Calculated properties

TiS$_{2}$ (titanium disulphide), two-dimensional (2D) nanosheet; PBE; electron affinity: 5.73 eV
PbTiCl3I3, sheet; PW91 (remark: doubtful); electron affinity: 4.80 eV
GaS, sheet; PBE (remark: doubtful); electron affinity: 3.82 eV
InS (indium(II) sulfide), two-dimensional (2D) nanosheet; HSE06@PBE; electron affinity: 4.12 eV
GeSb$_{2}$Se$_{4}$, two-dimensional (2D) nanosheet; rev-vdW-DF2 (remark: doubtful); electron affinity: 4.97 eV
Ge4Te3Se, sheet; PBE; electron affinity: 3.41 eV
BiSb$_{3}$Se$_{3}$Te$_{3}$, two-dimensional (2D) nanosheet, uniaxial strain of +1% in the sheet plane, transverse to the shortest primitive vector; PBEsol (remark: doubtful); electron affinity: 4.80 eV
ordered MoS$_{1.5}$Se$_{0.5}$, two-dimensional (2D) nanosheet; PBEsol (remark: doubtful); electron affinity: 4.24 eV
Zr3SSe5, sheet, on the lattice of Pt3SSe5; HSE06; electron affinity: 4.99 eV
HfS$_{2}$ (hafnium(IV) sulfide), two-dimensional (2D) nanosheet, both in-plane lattice constants changed by +1.5%; r2SCAN; electron affinity: 4.98 eV
GeSe, sheet; PBEsol; electron affinity: 3.42 eV
HfSe$_{2}$ (hafnium(IV) selenide), two-dimensional (2D) nanosheet; PBEsol; electron affinity: 5.03 eV
NaSbSeTe, two-dimensional (2D) nanosheet; PBEsol; electron affinity: 4.27 eV
PtTe$_{2}$ (platinum ditelluride), two-dimensional (2D) nanosheet; HSE06; electron affinity: 3.98 eV
BiAsSe$_{2}$Te, two-dimensional (2D) nanosheet; LDA (remark: doubtful); electron affinity: 5.29 eV
MoIrSe$_{4}$, two-dimensional (2D) nanosheet; PBEsol; electron affinity: 4.40 eV
BSb, sheet; PBE+D3(BJ); electron affinity: 4.17 eV
Bi2Ga2As3Br3, sheet, on the lattice of Bi2In2As3Br3; HSE06@PBE (remark: doubtful); electron affinity: 4.90 eV
MoSSe, two-dimensional (2D) nanosheet; PBEsol (remark: doubtful); electron affinity: 4.32 eV
TlBr (thallium monobromide), two-dimensional (2D) nanosheet; HSE06@PBE; electron affinity: 2.27 eV
BiSbSeTe2, sheet; PW91 (remark: doubtful); electron affinity: 4.49 eV
ordered Zr$_{0.5}$Ti$_{0.5}$Se$_{2}$, two-dimensional (2D) nanosheet; HSE03 (remark: doubtful: the step to a band edge, which was taken from another method's bands, may not hold here); electron affinity: 5.25 eV
Ga$_{2}$AlLi$_{3}$S$_{6}$, two-dimensional (2D) nanosheet; PBE; electron affinity: 4.20 eV
NbBiSn$_{2}$O$_{6}$, two-dimensional (2D) nanosheet, both in-plane lattice constants changed by +0.8%; r2SCAN; electron affinity: 2.79 eV